First-principles data

Formula & Space group & Case & Theory & Remark & Result & measured \\
\hline
dehydrated surface of amorphous SiO$_{2}$ bearing strained, exposed Si centers and 1.4 free OH groups per square nanometer & - & reaction SiH3Me → SiH2Me* + H* (opening one of the surface's Si-O bonds; SiH3Me = methylsilane), 1.45 nm² periodic slab model & optB88-vdW//r2SCAN+rVV10 & r2SCAN+rVV10 missed its lab check on barriers; one patch of a glass that a learned potential made; the slab has a lower form & surface reaction barrier starting from the adsorbed state 0.34 eV; saddle-point energy relative to the isolated reactants -0.21 eV & - \\
pair of neutral Ge and Os atoms in vacuum & - & putative electronic ground state & scalar-relativistic r2SCAN & - & HOMO energy at 1.4 Å -4.82 eV; HOMO energy at 1.5 Å -4.89 eV; HOMO energy at 1.6 Å -4.67 eV; HOMO energy at 1.8 Å -4.82 eV; HOMO energy at 2 Å -4.76 eV & - \\
S in place of one Si atom 5.1 Å below the Si-terminated PtSi(011) surface & - & axes b < a < c & BEEF-vdW on rescaled rev-vdW-DF2 geometries & the same calculation in rev-vdW-DF2 missed its lab check on pure metals & substitutional formation energy E$_{f}$ (μ_S from gaseous H$_{2}$S minus H$_{2}$, μ_Si from bulk solid Si) 1.85 eV & - \\
gaseous TaO2Br⁺ & - & doublet, cation of: bromodioxotantalum & ωB97X-D3(BJ) & - & Ta Hirshfeld charge 1.19 e; minimum Hirshfeld atomic charge q(O) -0.21 e; most positive O net atomic charge by Hirshfeld partitioning -0.07 e; Br Hirshfeld charge 0.10 e; Hirshfeld spin population ρ$_{spin}$(Ta) -0.08; lowest Hirshfeld atomic spin density among the O atoms 0.23 & - \\
Sc(cyclo[C(CH2)CHCHCHCH]) adsorbed on Al/Sc-terminated Al3Sc(111) & - & - & RPBE//rev-vdW-DF2 & the same calculation in rev-vdW-DF2 missed its lab check & E$_{form}$ (ref. Sc(s), CH$_{4}$(g), H$_{2}$(g)) 6.20 eV & - \\
Rh & Fm$\bar{3}$m & (111) surface plane & RPBE//rev-vdW-DF2 & not checked against measurements & electron work function 4.97 eV & work function 5.2 eV (single crystal, (111) face) \\
La,Ga-codoped polar orthorhombic (Pca2_1) Hf$_{0.5}$Zr$_{0.5}$O$_{2}$ with La on 6.25% and Ga on 6.25% of the cation sites and compensating vacancies on 3.12% of the O sites & - & fully relaxed Hf$_{14}$Zr$_{14}$La$_{2}$Ga$_{2}$O$_{62}$ supercell, one special quasi-random structure & DFT-LDA & not checked against measurements & a 5.206 Å; b-axis lattice parameter 4.998 Å; c-axis length 5.063 Å & - \\
CO$_{2}$/RuSi(110) (CsCl-type, Ru/Si-terminated) & - & - & rev-vdW-DF2 & this method missed its lab check on binding energies & adsorption Gibbs free energy ΔG$_{ads}$(T, p) at T = 200 °C and p = 10 Pa, harmonic approximation 0.78 eV; adsorption Gibbs free energy ΔG$_{ads}$(T, p) at T = 300 °C and p = 10 Pa, harmonic approximation 0.97 eV; adsorption Gibbs free energy ΔG$_{ads}$(T, p) at T = 400 °C and p = 10 Pa, harmonic approximation 1.15 eV & - \\
Cu & - & cobalt–vacancy pair moving on the copper sublattice, path: the lowest for long-range travel & GGA-PBEsol & a rival form or path lies close; this method missed its lab check & migration volume ΔV$_{m}$ = ∂E$_{m}$/∂P 2.1 Å³; rate of change of the diffusion barrier with equibiaxial tensile strain in the (111) plane, lowest value over orientations -32 meV/%; strain derivative of the migration barrier for biaxial strain in the (111) plane (tensile positive), maximum over orientations -25 meV/%; minimum strain derivative of the migration barrier over orientations, uniaxial stress along [100] (tensile strain positive) -70 meV/%; maximum strain derivative of the migration barrier over orientations, uniaxial stress along [100] (tensile strain positive) 29 meV/% & - \\
simulation model 2 of a non-crystalline SiO$_{2}$ layer over non-crystalline InGaZnO$_{4}$ & - & O vacancy (charge 0; 0.4 Å into the amorphous SiO2 from the interface; nearest its centre are Si at 1.3 Å, In at 1.9 Å and O at 2.1 Å) in a stack & PBEsol on HSE06 geometries & atoms' shifts narrowly missed their lab check; one small model of the interface; includes a wider rearrangement of the stack & change in O 1s binding energy on introducing the defect (initial-state model, single atom, higher in value of 2 kinds of site 3.1 Å from the defect centre) -0.10 eV; defect-induced Si 2p BE shift in the initial-state approximation (one atom, 3.2 Å from the defect center) -0.51 eV; defect-induced O 1s BE shift in the initial-state approximation (one atom, 3.2 Å from the defect center) 0.10 eV; defect-induced O 1s BE shift in the initial-state approximation (one atom, 3.3 Å from the defect center) -0.30 eV; defect-induced initial-state O 1s binding-energy shift for one atom 3.4 Å from the defect center (lower-valued of 2 site types at that distance) -0.42 eV; change in O 1s binding energy on introducing the defect (initial-state model, single atom, higher in value of 2 kinds of site 3.4 Å from the defect centre) -0.11 eV & - \\
amorphous oxide with a metal composition of In:Ga:Zn = 3:2:1 & - & O atom (bonded to 2 In and 1 Zn at 1.94 to 2.10 Å), defect-free, melt-quenched sample 2 & r²SCAN & such values missed their lab check; a learned potential made the glass & C_Q (e²qQ/h) of ¹⁷O 5.32 MHz; asymmetry η$_{Q}$ of the quadrupole coupling tensor 0.57 & - \\
decomposition CH$_{3}$C(CH$_{2}$)NCHC* → CH$_{2}$C(CH$_{2}$)NCHC* + H* over Ni-terminated δ-Ni$_{2}$Si(100), indexed with b < a < c & - & - & harmonic transition-state theory on r2SCAN+rVV10//rev-vdW-DF2 & the same calculation in rev-vdW-DF2 missed its lab check on barriers; the surface itself rearranges & decadic logarithm of the forward rate coefficient in s⁻¹ at 200 °C 4.8; decadic logarithm of the forward rate coefficient in s⁻¹ at 300 °C 6.2; decadic logarithm of the forward rate coefficient in s⁻¹ at 400 °C 7.2; log10 of the reverse rate constant in s⁻¹ at 300 °C, per site at unit coverages 7.6 & - \\